Computed values

cubic Co₂MnSi (110) on top of hexagonal Nb₃Se₄ (101̄0); r²SCAN+rVV10; ideal work of separation (W_sep): 1.71 J m⁻²; minimum atom–atom distance between film and substrate: 2.34 Å; work function difference (Co₂MnSi minus Nb₃Se₄): 1.11 eV